First-principles data

According to r2SCAN, the 11 non-hydroxyl O atoms (those within 4 Å of the defect) at interstitial H (charge -1; as a hydroxyl; nearest metals Ga at 2.3 Å, Ga at 2.5 Å, In at 2.6 Å, Ga at 2.6 Å and In at 2.9 Å) in amorphous In-Ga oxide (In:Ga = 1:1) (remark: not checked against measurements; a learned potential made the glass; metals trap two of the electrons, and in HSE06 such forms are almost never as stable as charge +1; includes a lasting rearrangement of the glass; without the cell's charged background, about 0.2 eV higher per unit of positive charge) has an average defect-induced change in the initial-state O 1s binding energy of the same atoms of -0.13 eV.
At the r2SCAN level, the 11 non-hydroxyl O atoms (those within 4 Å of the defect) at interstitial H (charge +1; as a hydroxyl; nearest metals Ga at 2.3 Å, Zn at 2.5 Å, In at 2.6 Å, Ga at 3.0 Å and In at 3.2 Å) in amorphous 2:3:1 indium-gallium-zinc oxide (remark: not checked against measurements; a learned potential made the glass; without the cell's charged background, about 0.2 eV higher per unit of positive charge) shows an average defect-induced change in the initial-state O 1s binding energy of the same atoms of 0.14 eV.
According to r2SCAN, the 11 O atoms (those within 4 Å of the defect) at an O vacancy (charge +2; the missing O was bonded to 2 In and 1 Ga; nearest metals In at 2.3 Å, Ga at 2.6 Å, In at 2.8 Å, Zn at 3.0 Å and In at 3.8 Å) in amorphous In-Ga-Zn oxide (In:Ga:Zn = 4:1:1) (remark: not checked against measurements; a learned potential made the glass; without the cell's charged background, about 0.2 eV higher per unit of positive charge) has an average defect-induced change in the initial-state O 1s binding energy of the same atoms of 0.24 eV.
At the r2SCAN level, the 19 O atoms (those within 4 Å of the defect) at an O vacancy with one H 3.7 Å away (charge +1; as H on metal; the missing O was bonded to 3 In and 2 Zn; the metals nearest to the vacant site are Zn at 2.2 Å, In at 2.2 Å, In at 2.3 Å, In at 2.5 Å and Zn at 2.5 Å) in amorphous 2:1:3 indium-gallium-zinc oxide (remark: not checked against measurements; a learned potential made the glass; without the cell's charged background, about 0.2 eV higher per unit of positive charge) shows an average defect-induced change in the initial-state O 1s binding energy of the same atoms of 0.01 eV.
At the r2SCAN level, the 11 O atoms (those within 4 Å of the defect) at interstitial H (charge -1; as H on metal; nearest metals Ga at 1.5 Å, In at 2.7 Å, Ga at 2.8 Å, Ga at 3.5 Å and Ga at 3.6 Å) in amorphous InGaO_x (In/Ga = 1/2) (remark: not checked against measurements; a learned potential made the glass; usually not the lowest form at this charge; includes a lasting rearrangement of the glass; without the cell's charged background, about 0.2 eV higher per unit of positive charge) shows an average defect-induced change in the initial-state O 1s binding energy of the same atoms of 0.05 eV.
According to r2SCAN, the 20 non-hydroxyl O atoms (those within 4 Å of the defect) at an O vacancy holding two H (charge +2; as one H on metal and a hydroxyl; the missing O was bonded to 3 In and 1 Ga; nearest metals Ga at 1.8 Å, In at 2.2 Å, In at 2.5 Å, In at 2.8 Å and In at 3.6 Å) in amorphous 10:1:1 indium-gallium-zinc oxide (remark: not checked against measurements; a learned potential made the glass; includes a lasting rearrangement of the glass; without the cell's charged background, about 0.2 eV higher per unit of positive charge) has an average defect-induced change in the initial-state O 1s binding energy of the same atoms of 0.07 eV.
According to r2SCAN, the 17 O atoms (those within 4 Å of the defect) at an O vacancy with one H 2.6 Å away (charge -1; as H on metal; the missing O was bonded to 2 In and 1 Zn; the metals nearest to the vacant site are Zn at 1.7 Å, In at 1.7 Å, In at 1.9 Å, In at 3.2 Å and Zn at 3.7 Å) in amorphous InZnO_x (In/Zn = 1/2) (remark: not checked against measurements; a learned potential made the glass; metals trap two of the electrons, and in HSE06 such forms are almost never as stable as charge +1; without the cell's charged background, about 0.2 eV higher per unit of positive charge) has an average defect-induced change in the initial-state O 1s binding energy of the same atoms of -0.04 eV.
At the r2SCAN level, the 14 O atoms (those within 4 Å of the defect) at an O vacancy (charge +2; the missing O was bonded to 2 In and 1 Zn; nearest metals In at 2.4 Å, Zn at 2.6 Å, In at 2.8 Å, In at 3.0 Å and In at 3.1 Å) in amorphous InZnO_x (In/Zn = 2/1) (remark: not checked against measurements; a learned potential made the glass; without the cell's charged background, about 0.2 eV higher per unit of positive charge) shows an average defect-induced change in the initial-state O 1s binding energy of the same atoms of 0.09 eV.
According to r2SCAN, the 11 O atoms (those within 4 Å of the defect) at an O vacancy (charge 0; the missing O was bonded to 4 Zn; nearest metals Zn at 1.5 Å, Zn at 1.5 Å, Zn at 1.9 Å, Zn at 2.4 Å and Zn at 3.4 Å) in amorphous Ga-Zn oxide (Ga:Zn = 1:5) (remark: not checked against measurements; a learned potential made the glass) has an average defect-induced change in the initial-state O 1s binding energy of the same atoms of 0.00 eV.
According to r2SCAN, the 11 O atoms (those within 4 Å of the defect) at an O vacancy (charge 0; the missing O was bonded to 3 In and 1 Ga; nearest metals Ga at 1.6 Å, In at 2.0 Å, In at 2.6 Å, In at 2.6 Å and In at 3.6 Å) in amorphous 3:2:1 indium-gallium-zinc oxide (remark: not checked against measurements; a learned potential made the glass) has an average defect-induced change in the initial-state O 1s binding energy of the same atoms of 0.02 eV.
At the r2SCAN level, the 11 non-hydroxyl O atoms (those within 4 Å of the defect) at interstitial H (charge -1; as a hydroxyl; nearest metals Ga at 2.3 Å, Zn at 2.4 Å, Ga at 2.6 Å, Ga at 2.7 Å and Zn at 2.8 Å) in amorphous Ga-Zn oxide (Ga:Zn = 1:2) (remark: not checked against measurements; a learned potential made the glass; it may ionize in a larger cell; metals trap two of the electrons, and in HSE06 such forms are almost never as stable as charge +1; without the cell's charged background, about 0.2 eV higher per unit of positive charge) shows an average defect-induced change in the initial-state O 1s binding energy of the same atoms of 0.00 eV.
According to r2SCAN, the 12 non-hydroxyl O atoms (those within 4 Å of the defect) at interstitial H (charge -1; as a hydroxyl; nearest metals Ga at 2.4 Å, In at 2.5 Å, In at 2.6 Å, Ga at 2.9 Å and In at 3.1 Å) in amorphous 3:1:1 indium-gallium-zinc oxide (remark: not checked against measurements; a learned potential made the glass; it may ionize in a larger cell; metals trap two of the electrons, and in HSE06 such forms are almost never as stable as charge +1; includes a lasting rearrangement of the glass; without the cell's charged background, about 0.2 eV higher per unit of positive charge) has an average defect-induced change in the initial-state O 1s binding energy of the same atoms of 0.04 eV.
At the r2SCAN level, the 11 O atoms (those within 4 Å of the defect) at an O vacancy (charge 0; the missing O was bonded to 1 In and 2 Ga; nearest metals Ga at 1.5 Å, Ga at 1.6 Å, In at 2.3 Å, Zn at 2.9 Å and Zn at 2.9 Å) in amorphous 1:2:1 indium-gallium-zinc oxide (remark: not checked against measurements; a learned potential made the glass) shows an average defect-induced change in the initial-state O 1s binding energy of the same atoms of -0.06 eV.
At the r2SCAN level, the 10 O atoms (those within 4 Å of the defect) at an O vacancy (charge +2; the missing O was bonded to 3 In; nearest metals In at 2.3 Å, In at 2.4 Å, In at 2.4 Å, In at 3.2 Å and In at 3.5 Å) in amorphous InZnO_x (In/Zn = 5/1) (remark: not checked against measurements; a learned potential made the glass; without the cell's charged background, about 0.2 eV higher per unit of positive charge) shows an average defect-induced change in the initial-state O 1s binding energy of the same atoms of 0.29 eV.
According to r2SCAN, the 15 O atoms (those within 4 Å of the defect) at an O vacancy holding one H (charge -1; as H on metal; the missing O was bonded to 1 In and 2 Ga; nearest metals Ga at 1.3 Å, Ga at 2.0 Å, In at 2.2 Å, Ga at 3.5 Å and Ga at 3.6 Å) in amorphous InGaO_x (In/Ga = 1/5) (remark: not checked against measurements; a learned potential made the glass; metals trap two of the electrons, and in HSE06 such forms are almost never as stable as charge +1; without the cell's charged background, about 0.2 eV higher per unit of positive charge) has an average defect-induced change in the initial-state O 1s binding energy of the same atoms of -0.18 eV.
According to r2SCAN, the 10 O atoms (those within 4 Å of the defect) at an O vacancy (charge +2; the missing O was bonded to 2 Ga and 1 Zn; nearest metals Ga at 1.8 Å, Zn at 2.5 Å, Ga at 2.6 Å, Ga at 2.7 Å and Ga at 3.4 Å) in amorphous GaZnO_x (Ga/Zn = 1/1) (remark: not checked against measurements; a learned potential made the glass; includes a lasting rearrangement of the glass; without the cell's charged background, about 0.2 eV higher per unit of positive charge) has an average defect-induced change in the initial-state O 1s binding energy of the same atoms of 0.24 eV.